formula	symmetry	functional	enthalpy of formation [eV atom⁻¹]	experiment
V2CoIrSi2	P-4m2, #115	SevenNet-0 (machine-learned potential)	-0.42	-
Sb4TeSe3Br4	P3m1, #156	r²SCAN+D3(BJ)	-0.53	-
ScTaAu8	P4/m, #83	MACE-MPA-0 (machine-learned potential)	-0.26	-
Os6BSi2	P-62m, #189	r2SCAN	0.06	-
Hg2CdSn2S5	R3m, #160	r2SCAN	-0.33	-
IrAlF6	R-3, #148	PBEsol	-2.35	-
Li2Cu2CrTe4	C2/m	PBEsol	-0.35	-
Co2NiPd2Al5	P-1, #2	r2SCAN	-0.64	-
GeSe (germanium monoselenide)	P63/mmc, #194	LDA	-0.17	GeSe (Pnma): formation enthalpy -50.3 kJ/mol (298.15 K)
C4H7BrINS2	Cc, #9	HSE06	-0.16	-
Sc3CoAu2	P4/mmm, #123	LDA	-0.72	-
CsRbLiSb	P21/m	PET-MAD-S 1.6+D3(BJ) (machine-learned potential)	-0.60	-